Within mBEEF, cerium gold germanide (CeAuGe) (space group P63mc, No. 186) (-2.4% biaxial strain parallel to (11-20)) (remark: doubtful: the average over energy may be far from the value at the Fermi level itself, and can even change the other way) is found to have a mean density of states in a window of roughly ±0.2 eV centred on EF of 0.690 states/eV per atom.
S2Se2V5 (space group C2/m, No. 12) ((001)-plane biaxial strain: +3.6%, cell clamped out of plane) was studied in r2SCAN+D3(BJ), where its mean density of states in a window of roughly ±0.2 eV centred on EF equals 0.723 states/eV per atom.
Within DFT (LDA), the Pd-Sn compound Pd3Sn (space group Fm-3m, No. 225) (using the Li3Sn cell parameters) is found to have a mean density of states in a window of roughly ±0.2 eV centred on EF of 0.469 states/eV per atom, an average Fermi velocity of 7.570 10⁵ m/s, a c11 of 123.6 GPa, a c12 of 138.9 GPa and a c44 of 66.26 GPa.
Within DFT (LDA), the Ni-Cu compound Ni2Cu (space group P-3m1, No. 164) (+1.5% biaxial strain parallel to (0001)) is found to have a mean density of states in a window of roughly ±0.2 eV centred on EF of 1.369 states/eV per atom, an average Fermi velocity of 2.417 10⁵ m/s, a spin polarisation of the electronic states near the Fermi level of -65.75 %, a largest atomic spin magnetic moment of 0.438 μB, an orbital magnetic moment of the most magnetic element of 0.038 μB and an E_strained − E_unstrained of 6.106 meV per atom.
titanium niobium nitride (TiNbN2) (space group P4/mmm, No. 123) (+0.8% biaxial strain parallel to (001)) was studied in DFT-HSE06, where its mean density of states in a window of roughly ±0.2 eV centred on EF equals 0.330 states/eV per atom, its average Fermi velocity equals 10.93 10⁵ m/s and its half-trace of the in-plane stress tensor (compression negative) equals 6.252 GPa.
the Zr-Rh-Al compound ZrRh6Al (space group P4/mmm, No. 123) (+1% biaxial strain parallel to (001)) was studied in mBEEF, where its mean density of states in a window of roughly ±0.2 eV centred on EF equals 0.701 states/eV per atom.
Within rev-vdW-DF2, molybdenum titanium tin sulfide (MoTiSnS6) (space group P3m1, No. 156) is found to have a mean density of states in a window of roughly ±0.2 eV centred on EF of 0.234 states/eV per atom.
Within PBEsol+SOC, Na2Hg2GeSn (space group P-6m2) is found to have a mean density of states in a window of roughly ±0.2 eV centred on EF of 0.314 states/eV per atom.
the Cd-Y compound CdY (space group Pm-3m, No. 221) was studied in DFT-PBEsol, where its mean density of states in a window of roughly ±0.2 eV centred on EF equals 1.139 states/eV per atom and its average Fermi velocity equals 3.072 10⁵ m/s.
Within DFT-PBEsol, the Ti-Ir-Al compound Ti5Ir4Al (space group P4/mmm, No. 123) is found to have a mean density of states in a window of roughly ±0.2 eV centred on EF of 1.099 states/eV per atom, a c11 of 134.5 GPa, a c12 of 301.1 GPa, a c13 of 170.3 GPa, a c33 of 283.9 GPa and a c44 of 80.72 GPa.
Lu3Rh2Pt (space group P4/mmm) was studied in HSE03 (remark: doubtful), where its mean density of states in a window of roughly ±0.2 eV centred on EF equals 0.453 states/eV per atom.
Within DFT-r2SCAN, BeCdPb2As4 (space group I-4) (-3.6% uniaxial strain along [110]) is found to have a mean density of states in a window of roughly ±0.2 eV centred on EF of 0.058 states/eV per atom, an E_strained − E_unstrained of 8.656 meV per atom and a uniaxial stress σ (positive in tension) of -2.894 GPa.